Computed values

Formula  Space group  Case  Functional  Remark  Isotropic ⁷⁵As hyperfine coupling a [MHz]  Axial ⁷⁵As hyperfine coupling b (A∥ = a + 2b) [MHz]
zinc-blende GaAs  F-43m  B on Ga's site next to a vacancy of Ga, charge -1, spin 1, about Cs symmetry, nucleus: As with 4 Ga at 2.45 to 2.48 Å, 6.87 Å from the atom with the most spin, mean of 2 alike  DD-PBE0 on HSE06 geometries  the isotropic part lacks core polarization  6.85  8.44
wurtzite GaN  P63mc  As on N's site next to Fe on Ga's site, charge -1, spin 2, about C1 symmetry, nucleus: As with 3 Ga at 2.26 Å and 1 Fe at 2.31 Å, part of the defect, 2.31 Å from the atom with the most spin  DFT-HSE06  the isotropic part lacks core polarization; in a test radical the isotropic part was over 25% off the all-electron value  72.1  2.42